Calculated properties

[HSE06 on r2SCAN geometries] non-crystalline InGaZnO4 formed by cooling at 3 kelvin per picosecond, O atom (bonded to 1 In, 1 Ga and 1 Zn; 2.61 Å from the defect) at interstitial H (charge -1; as a hydroxyl; nearest metals Zn at 2.2 Å, In at 2.6 Å, Ga at 2.6 Å, In at 2.7 Å and In at 2.8 Å) (remark: such values missed their lab check; a learned potential made the glass; metals trap two of the electrons, and in HSE06 such forms are almost never as stable as charge +1; includes a lasting rearrangement of the glass): C_Q(¹⁷O) = 5.05 MHz